First-principles data

4H-SiC, substitutional Li impurity at the C site, 4H phase, k site of the C sublattice, net charge +3, off-center relaxation of Li to a vacancy–interstitial-type geometry, N_def = 1 x 10^20 cm^-3, no phonon scattering by free electrons or holes by HSE06 (partly with r2SCAN force constants) + T-matrix and Boltzmann transport (remark: the same calculation in r2SCAN missed its lab check on dopants that give free carriers; from a small supercell, whose images affect the defect strongly) => mean phonon-defect scattering rate from the mass change alone (2 THz) 0.0023 ns⁻¹, mean phonon-defect scattering rate from the mass change alone (3 THz) 0.011 ns⁻¹, mean phonon-defect scattering rate from the mass change alone (4 THz) 0.036 ns⁻¹, mean phonon-defect scattering rate from the mass change alone (6 THz) 0.19 ns⁻¹, mean phonon-defect scattering rate from the mass change alone (8 THz) 0.74 ns⁻¹, mean phonon-defect scattering rate from the mass change alone (12 THz) 1.4 ns⁻¹
CH3CH(CH3)NCHCH3 on the mixed nickel/silicon-terminated NiSi (111) surface by optB88-vdW//rev-vdW-DF2 (remark: the same calculation in rev-vdW-DF2 missed its lab check on binding energies) => harmonic free energy of adsorption at 10 Pa (200 °C) -0.70 eV, harmonic free energy of adsorption at 10 Pa (300 °C) -0.40 eV, harmonic free energy of adsorption at 10 Pa (400 °C) -0.09 eV
tungsten silicide WSi2 [I4/mmm], substrate-free layer, 0.59 nm thick, parallel to the (101) plane, 6 atomic layers thick, terminated on each side by Si 0.99 Å above the next W plane before relaxation, current in the [010] direction at 300 K by DFT (r2SCAN) (remark: not checked against measurements) => ballistic conductance per width 6.57 G₀/nm, ballistic conductance per cross-sectional area 0.857 ×10¹⁵ S/m², ratio to the bulk's ballistic conductance per area 6.66, ratio to the bulk's conductivity (at the same constant relaxation time) 3.49
alpha-quartz SiO2 [P3221], defect pair of a vacancy on the O sublattice and a substitutional B impurity at the Si site, charge 0, C1 symmetry, local vibrational mode: the 2nd highest of 4 by DFT (r2SCAN) (remark: its lab check passed, but had no case like this) => harmonic wavenumber 1340 cm-1, harmonic wavenumber (¹⁰B in place of ¹¹B at the defect's B) 1376 cm-1
the gas-phase dissociation GaClI2 → GaClI + I by r2SCAN-D4//ωB97X-D3(BJ) (remark: not checked against measurements) => bond dissociation energy at 0 K 2.79 eV
P substituting for one Al atom in the top layer of Al/Ir-terminated IrAl(110) by rev-vdW-DF2 (remark: this method missed its lab check on pure metals) => substitution energy (P taken from gaseous PH3 minus 3/2 H2, Al returned to solid Al) 0.73 eV, segregation energy (from the like site 4.4 Å deep, negative if this site is favored) -1.70 eV
zirconium carbide ZrC [Fm-3m], Ru_i migration by DFT (r2SCAN) => Bader charge of Ru (in the lowest state) 0.09 e, magnetic moment of Ru (in the lowest state) 0.0 μB, relaxation volume (in the lowest state) 23.8 Å³, shortest Ru-C distance (in the lowest state) 1.96 Å, shortest Ru-Zr distance (in the lowest state) 2.17 Å
Co [P63/mmc], free-standing 2.97 nm thick (0001) film, 15 atomic layers, 300 K, current along [1-100] by RPBE on rescaled PBEsol geometries (remark: not checked against measurements) => ballistic conductance per width 41.4 G₀/nm, ballistic conductance per cross-sectional area 1.05 ×10¹⁵ S/m², ratio to the bulk's ballistic conductance per area 1.02, ratio to the bulk's conductivity (at the same constant relaxation time) 1.02, share of the ballistic conductance in the majority spin channel 44 %
a (110) superlattice of perovskite SrTiO3 and LaScO3, 1 and 1 cation planes in turn, stress-free, space group P21, pseudocubic axes a ≤ b by DFT (LDA) (remark: the same calculation in r2SCAN+rVV10 missed its lab check; the cell is polar, so this may be a frozen ferroelectric's response; omits the quantum motion that keeps real SrTiO3 non-polar) => soft-mode frequency along a 98 cm-1, soft-mode frequency along b 151 cm-1, soft-mode frequency along c 143 cm-1, soft-mode share of the ionic permittivity along a 0.18, soft-mode share of the ionic permittivity along b 0.34, soft-mode share of the ionic permittivity along c 0.47
the (110) surface of non-polar orthorhombic (Pbcn) HfO2, with water at a chemical potential of -1.5 eV from a free molecule's energy at 0 K, lowest termination found by r2SCAN+rVV10 (remark: this method missed its lab check) => surface energy 1.30 J/m²
benzene adsorbed on bare Si(100), with buckled dimers (p(2×2)), molecularly adsorbed at 0.85 per nm² by r2SCAN+rVV10 in VASP (remark: this method missed its lab check) => adsorption energy (negative if bound) -1.79 eV
substitutional Ru impurity at a lattice site 1.8 Å beneath the (100) surface of Cu by RPBE on rescaled rev-vdW-DF2 geometries (remark: the same calculation in rev-vdW-DF2 missed its lab check on pure metals) => substitution energy (Ru taken from solid Ru, Cu returned to solid Cu) 0.99 eV, segregation energy (from the like site 5.4 Å deep, negative if this site is favored) 0.06 eV
H-covered Ge(110) with one adatom bound to each topmost Ge, etch step (*Ge)(*GeH)2GeH + HBr(g) → (*Ge)(*GeH)2GeBr + H2(g) (HBr replacing H), supercell cross-section 1.36 nm² by RPBE//r2SCAN+rVV10 (remark: r2SCAN+rVV10 missed its lab check on barriers; includes a rearrangement after desorption) => overall barrier (largest rise from any state to a later one, desorption included) 1.19 eV
decomposition of adsorbed SiH(CH3)3 to adsorbed SiH(CH3)2 and adsorbed CH3 on the Mo(110) surface by harmonic transition-state theory on r2SCAN+rVV10//rev-vdW-DF2 (remark: the same calculation in rev-vdW-DF2 missed its lab check on barriers; it probably has a faster way to split) => log10 of the forward rate constant in s⁻¹ (200 °C) 5.2, log10 of the forward rate constant in s⁻¹ (300 °C) 6.2, log10 of the forward rate constant in s⁻¹ (400 °C) 6.9, log10 of the backward rate constant in s⁻¹ (300 °C, per site at unit coverages) -9.4, log10 of the reaction probability per collision from the gas (300 °C) -4.8
In-Zn-O in the amorphous phase (In:Zn at. ratio 5:1), O atom (bonded to 4 In at 2.10 to 2.37 Å), defect-free, melt-quenched sample 2 by r2SCAN with semicore states (remark: such values missed their lab check; a learned potential made the glass) => quadrupole coupling C_Q of ¹⁷O 2.81 MHz
In-Ga-O in the amorphous phase (In:Ga at. ratio 1:1), In atom (neighbours O at 2.05, 2.06, 2.08 and 2.09 Å; nearest metal In at 3.29 Å; 2.22 Å from the defect) at an O vacancy (charge +2; the missing O was bonded to 3 In and 1 Ga; nearest metals In at 2.2 Å, Ga at 2.3 Å, In at 2.5 Å, In at 2.6 Å and Ga at 3.8 Å) by DFT (r2SCAN) (remark: not checked against measurements; a learned potential made the glass; without the cell's charged background, about 0.2 eV higher per unit of positive charge; with the core hole its sign may differ) => initial-state In 1s binding-energy shift (relative to its element's mean in the defect-free film) 0.96 eV, initial-state In 1s binding-energy shift (relative to the same atom without the defect) 0.71 eV
bare Pt(111), ordered monolayer of the thiol C11H24S (R-SH → RS* + ½ H2, R = undecyl) by r2SCAN+rVV10 on rev-vdW-DF2 geometries (remark: not checked against measurements; a small difference, which magnifies errors) => reaction energy per added molecule (on going from 3.75 to 4.28 per nm², negative if favourable) -1.9 eV, reaction energy per added molecule (on going from 4.28 to 5.00 per nm², negative if favourable) -1.6 eV
TiN(001)/m-HfO2(010)/TiN(001) stack with 3.7 extra O atoms per nm², added N atom (bonded to 2 Ti at 1.87 to 1.94 Å and 1 Hf at 1.99 Å; 1.7 Å into the monoclinic HfO2(010) from the electrode's outer plane) at interstitial N (1.7 Å into the monoclinic HfO2(010) from the electrode's outer plane) in a stack by r2SCAN ΔSCF (remark: atoms' shifts narrowly missed their lab check; one small model of the interface; includes a wider rearrangement of the stack) => core-level N 1s binding energy (from the Fermi level, calibrated to one measured line) 395.33 eV, core-level N 1s binding-energy shift (relative to the mean line inside the electrode without the defect) -1.83 eV
SiI3(a) → SiI2(a) + I(a) on the Si-terminated (10-12) face of TaSi2 by r2SCAN+rVV10//rev-vdW-DF2 (remark: not checked against measurements; the surface itself rearranges) => reaction energy (each species adsorbed separately) -0.56 eV
antipolar orthorhombic (Pbca) Hf0.5Zr0.5O2 with Al on 6.25% of the cation sites and compensating vacancies on 1.56% of the O sites, clamped to the polar phase's (001) plane at -3% biaxial strain, in its own lowest orientation, one quasi-random Hf15Zr15Al2O63 cell by r2SCAN+rVV10 => effective coordination number of O 3.3, mean bond length of O 2.111 Å
a-In-Ga-O (In:Ga = 2:1) containing an H_i defect, average over sites by r2SCAN + transition-state theory (remark: a learned potential made the glass; not checked against measurements; in r2SCAN it would probably ionise first at some sites) => log10 of the lowest-barrier hop's rate per second (charge -1, H moves among the metals, at 100 °C) 2.5, log10 of the lowest-barrier hop's rate per second (charge -1, H moves among the metals, at 250 °C) 5.6, log10 of the lowest-barrier hop's rate per second (charge -1, H moves among the metals, at 400 °C) 7.1
Hf-doped BaTiO3 perovskite (5 Hf replacing Ti per 8 f.u.), one quasi-random cell, stress-free, space group Amm2, pseudocubic axes a ≤ b ≤ c, single domain at 0 K and fixed strain by DFT (PBEsol) (remark: the same calculation in r2SCAN+rVV10 missed its lab check; the cell is polar, so this may be a frozen ferroelectric's response; its symmetry isn't settled) => mean static permittivity 62.6, static permittivity along a 76.4, static permittivity along b 55.7, static permittivity along c 55.7
decomposition of adsorbed CH3C(CH)N to adsorbed CH3CN and adsorbed CH on the W(110) surface by r2SCAN+rVV10//rev-vdW-DF2 (remark: not checked against measurements) => reaction energy (each species adsorbed separately) -1.23 eV
Si2N2O [Cmc21], vacancy of N, charge +2, spin 1/2, about C1 symmetry, nucleus: O with 2 Si at 1.59 to 1.65 Å, 1.59 Å from the atom with the most spin by PBEsol on HSE06 geometries (remark: this charge is never the stable one) => isotropic ¹⁷O hyperfine coupling a -25.2 MHz, axial ¹⁷O hyperfine coupling b (A∥ = a + 2b) -7.33 MHz, quadrupole coupling eQVzz/h of ¹⁷O -5.26 MHz, net spin on the atom (in its Voronoi cell) 0.048 electrons
La-Au-Al compound LaAuAl [Pnma], crystal structure from r²SCAN, cell edges b, c, a in order of increasing length by r2SCAN + Boltzmann transport with a constant mean free path (remark: not checked against measurements) => transverse orbital magnetoresistance Δρ/ρ (averaged over three axes, with field times mean free path at 100 T nm) 3.1 %, transverse orbital magnetoresistance Δρ/ρ (averaged over three axes, with field times mean free path at 1000 T nm) 66 %, longitudinal orbital magnetoresistance Δρ/ρ (averaged over three axes, with field times mean free path at 100 T nm) 1.4 %, longitudinal orbital magnetoresistance Δρ/ρ (averaged over three axes, with field times mean free path at 1000 T nm) 29 %
zinc indium gallium oxide ZnInGaO4 [R3m], substitutional Ge impurity at the Zn site, ordered host, defect in charge state +2 by DFT (r2SCAN) => distance from Ge to O (the 3 nearest O) 1.80 Å, stretching force constant between Ge and O (the 3 nearest O) 17.2 eV/Å², distance from Ge to O (the 4th nearest O) 1.81 Å, stretching force constant between Ge and O (the 4th nearest O) 15.6 eV/Å², distance from Ge to O (the 5th nearest O) 2.47 Å, stretching force constant between Ge and O (the 5th nearest O) -2.7 eV/Å²
gas-phase ligand exchange between IrF6 and SiH2I2 to form IrF5I and SiH2FI by transition-state theory with Eckart tunneling on PW6B95-D3(BJ)//ωB97X-D3(BJ) (remark: not checked against measurements; in ωB97M-V at 300 °C it's limited by collisions, so only an upper bound; one step's saddle wasn't found in DFT; overstated, as the saddle lies below the reactants; strong spin-orbit coupling is left out) => log10 of the rate constant in cm³ molecule⁻¹ s⁻¹ (100 °C, high-pressure limit) -9.7, log10 of the rate constant in cm³ molecule⁻¹ s⁻¹ (200 °C, high-pressure limit) -9.7, log10 of the rate constant in cm³ molecule⁻¹ s⁻¹ (300 °C, high-pressure limit) -9.7, log10 of the rate constant in cm³ molecule⁻¹ s⁻¹ (400 °C, high-pressure limit) -9.8
CF2 adsorbed on hydroxylated rutile SnO2(110), with 4.7 terminal OH and 4.7 bridging OH per nm², coverage 0.78 per nm², reacted: CHOF2 (with OH from the surface, on Sn) by rev-vdW-DF2//r2SCAN+rVV10 (remark: not checked against measurements; depends on the slab's thickness; other products may be lower) => reactive adsorption energy from the gas (negative if exothermic) -2.01 eV
diffusion of the interstitial C along the Σ3 (112)[1-10] symmetric tilt grain boundary in CsCl-type RuAl by RPBE (remark: not checked against measurements) => segregation energy from the same defect in bulk RuAl (negative if bound) -1.31 eV
CNH adsorbed on Al/Ni-terminated NiAl(110) by RPBE//rev-vdW-DF2 (remark: the same calculation in rev-vdW-DF2 missed its lab check) => formation energy (against CH4(g), NH3(g) and H2(g)) 2.88 eV
missing O atom with F added, near the boundary of amorphous Al2O3 on amorphous InGaZn4O7, in the amorphous InGaZn4O7, 6.4 Å away from interface 1 by DFT (r2SCAN) (remark: one site in one model; not checked against measurements) => binding energy (positive if bound) relative to a free F atom (charge +1 before and after) 5.77 eV, binding energy (positive if bound) relative to a free F atom (Fermi level at the CBM of amorphous InGaZn4O7) 5.42 eV
ferroelectric LiNbO3 [R3c], interstitial Cr by G0W0 from r2SCAN + r2SCAN relaxation energies (remark: a lower state may be missing; less sure for a partly filled d or f shell; an unsure finite-size correction; a charge may not be stable; the host's gap is unsure; the guest may have taken a host atom's site; not converged with the cell's size; not checked against measurements) => transition level above valence band (+6/+5) 1.20 eV